DFT results

| Compound | Space group | System | Functional | Remark | Result |
|---|---|---|---|---|---|
| tetragonal Y2BiO2 | I4/mmm, #139 | Re dopant on an Y site (Re_Y), sublattice concentration 1/10 | WC | doubtful: it includes the strain energy of another functional's geometry | substitution energy 8.6 eV |
| trigonal In2PSb | P3m1, #156 | Ge dopant on a P site (Ge_P), sublattice concentration 1/9 | rev-vdW-DF2 | - | DOS near EF (about ±0.4 eV) 0.146 states/eV per atom |
| tetragonal Mg5Rh4Pd (1 1 0) | P4/mmm, #123 | film thickness 4.4 Å | r²SCAN | - | average nearest-neighbour interatomic distance 2.632 Å; geometric slab thickness excluding atomic radii 3.205 Å; shortest interatomic distance 2.591 Å |
| hexagonal Ta2NbV3N6 | P-6, #174 | neutral vacant Ta site (Va_Ta) (site 2 of 2), 36-atom supercell, referenced to the pure elements | r2SCAN+D3(BJ)-ATM | - | formation energy 5.0 eV |
| hexagonal Y5As3 | P6_3/mcm, #193 | Hf dopant on an Y site (Hf_Y) (15-fold site), sublattice concentration 1/20 | r2SCAN+D3(BJ)+SOC | doubtful: it includes the strain energy of another functional's geometry | substitution energy 1.3 eV |
| orthorhombic ScCuGa2 (0 1 0) | Cmcm, #63 | film thickness 9.6 Å | PBEsol | - | workfunction 3.7 eV |
| tetragonal TiNbRu2 | P4/mmm, #123 | - | HISS | - | DOS near EF (about ±0.4 eV) 0.479 states/eV per atom |
| monoclinic Nb2Te3 (1 1 0) | P2_1/m, #11 | film thickness 9.5 Å | PBEsol | - | VBM depth below vacuum 3.8 eV |
| tetragonal WPt9In2 | P4/mmm, #123 | Zn dopant on a Pt site (Zn_Pt) (site 1 of 4), 2.78% Zn-doped | r²SCAN | - | DOS near EF (about ±0.4 eV) 0.458 states/eV per atom |
| A-La2O3 | - | H dopant on an O site (H_O) (4-fold site), sublattice concentration 1/27 | r²SCAN | - | substitution energy 5.9 eV |
| rhombohedral GaAl6PAs6 | R3m, #160 | neutral native Al interstitial (Al_i), 42-atom supercell, referenced to the pure elements | LDA | doubtful: it includes the strain energy of another functional's geometry | formation energy 2.5 eV |
| Ga5As4Sb | I-4 | (100) surface, 13.6 Å film | PET-OMat-S+D3(BJ) (machine-learned potential) | - | surface formation energy 1.0 J m⁻² |
| tetragonal Co4Ni2Zn2C | P4/mmm, #123 | - | r²SCAN | doubtful: it includes the strain energy of another functional's geometry | excess enthalpy over a mechanical mixture of P4/mmm Ni6Zn2C and P4/mmm Co6Zn2C 0.825 meV atom⁻¹ |
| YNi4ZnSn2 | R-3m | (11-20) surface, 8.4 Å film | r2SCAN+rVV10 | - | DOS near EF (about ±0.2 eV) 0.661 states/eV per atom |
| orthorhombic CdZn7O8 | Pmm2, #25 | - | evGW0@PBEsol | - | calculated widest DOS gap near the Fermi level EF 1.781 eV; calculated electronic gap between occupied and empty levels 1.781 eV |
| PdSnS4 | P2/m | sheet, 1 layer | r²SCAN | - | VBM depth below vacuum 6.5 eV |
| triclinic HfCu8In3 | P1, #1 | neutral antisite In on the Cu sublattice (In_Cu) (site 2 of 4), calculated in a cell of 36 atoms | HSE06 | - | DOS near EF (about ±0.4 eV) 0.257 states/eV per atom |
| 2H-NbS2 | - | F dopant on a S site (F_S), sublattice concentration 1/16 | BEEF-vdW | - | substitution energy -2.3 eV |
| monoclinic In3Ga2N2Sb3 | C2, #5 | - | N12 | - | cell volume per atom 23 Å3/atom |
| monoclinic Sb3O4Cl | P2/c, #13 | neutral vacant Cl site (Va_Cl), 32-atom supercell, referenced to the pure elements | SCAN | doubtful: it includes the strain energy of another functional's geometry | formation energy 3.4 eV |
| tetragonal Hf2VC3 (0 0 1) | I4/mmm, #139 | film thickness 13.3 Å | PBEsol | - | DOS near EF (about ±0.2 eV) 0.316 states/eV per atom |
| monoclinic Sr2CuGe2 (0 0 1) | C2/m, #12 | film thickness 9.9 Å | r²SCAN | - | average nearest-neighbour interatomic distance 2.709 Å; geometric slab thickness excluding atomic radii 8.336 Å; shortest interatomic distance 2.352 Å |
| monoclinic In2Al3BAs6 | Cm, #8 | neutral vacant Al site (Va_Al) (site 1 of 3), calculated in a cell of 36 atoms | r²SCAN | - | average outward displacement of the defect's nearest neighbors -0.050 Å; maximum host-atom displacement 0.383 Å |
| MgZrAg | - | (110) film, about 12 Å thick (on the ordered crystal's own axes) | PBEsol | - | workfunction 4.0 eV |
| tetragonal Y5Bi4Te (1 1 0) | I4/m, #87 | film thickness 13.9 Å | PBEsol | - | workfunction 3.7 eV |
| hexagonal Sc2Co3Pt | P6_3/mmc, #194 | neutral vacant Sc site (Va_Sc), 36-atom supercell, referenced to the pure elements | PET-OMat-S (machine-learned potential) | - | formation energy 2.5 eV |
| tetragonal Mg3Zn2Sn (1 1 0) | P4/mmm, #123 | film thickness 11.7 Å | HSE06 | - | workfunction 4.0 eV |
| ScTaO4 | P21 | N substituting for O (site 4 of 4), 6.25% N | PBE0 | - | calculated electronic gap between occupied and empty levels 3.351 eV; M_tot per cell 1 Bohr magnetons; largest local spin magnetic moment μ_spin 0.527 Bohr magnetons |
| fergusonite CaMoO4 | - | Re dopant on a Mo site (Re_Mo), sublattice concentration 1/4 | r²SCAN | - | substitution energy 2.4 eV |
| monoclinic ZrTi4Ir | C2/m, #12 | - | PBEsol | - | θD from the mean sound velocity 366.1 K |
| VPt3Te8 | P-3m1 | - | rVV10 | - | cell length a 4.081 Å; lattice constant c 22.36 Å |
| orthorhombic NbWV2S8 | Pmm2, #25 | neutral vacant S site (Va_S) (next to 2 Nb and 1 V), calculated in a cell of 24 atoms | vdW-DF-cx | - | DOS near EF (about ±0.4 eV) 0.496 states/eV per atom; M_tot per cell 0.001 Bohr magnetons; largest local spin magnetic moment μ_spin 0.001 Bohr magnetons |